Calculated properties

one Re atom on free-standing monolayer 1T-TiS2 with two S vacancies, one in each face and as close as they can be
functional: rev-vdW-DF2 on r2SCAN+rVV10 geometries
remark: the same calculation in r2SCAN+rVV10 missed its lab check; includes a lasting relaxation of the sheet; the empty opening is metastable
energy relative to the free atom (at the transition state for passing through): -4.43 eV
energy relative to an adatom on the pristine sheet (at the transition state for passing through): 0.85 eV

amorphous In-Ga-Zn oxide (In:Ga:Zn = 1:3:6), O atom (bonded to 2 Ga and 1 Zn; 2.92 Å from the defect) at an O vacancy (charge 0; the missing O was bonded to 1 Ga and 3 Zn; nearest metals Zn at 1.4 Å, Ga at 1.6 Å, Zn at 2.4 Å, Zn at 2.6 Å and Zn at 3.3 Å)
functional: LAK on r2SCAN geometries
remark: such values missed their lab check; a learned potential made the glass; includes a lasting rearrangement of the glass
quadrupole coupling C_Q of ¹⁷O: 5.37 MHz